Q: What does DFT (PBEsol) give for Zr8C4O in P-4m2?
A: The density of states within about 0.4 eV of the Fermi energy is 0.541 states/eV per atom.

Task: estimate the DFT (PBEsol) result for the (11-20) surface of MgAlB4 in P6/mmm (6.1 Å film).
Answer: work function Φ 4.65 eV

Q: What does HSE06 hybrid DFT give for a (1 0 0) slab of AcZnAsO in P4/nmm (8.3 Å thick layer)?
A: The average distance from each atom to its closest neighbor is 2.422 angstrom, the film thickness measured between the outermost atomic centers is 6.348 angstrom and the min. internuclear distance is 2.327 angstrom.

Task: estimate the DFT (PBEsol) result for a (0 1 0) slab of Nb5Al in Cmmm (13.6 Å thick layer).
Answer: calculated energy band gap 0.00 eV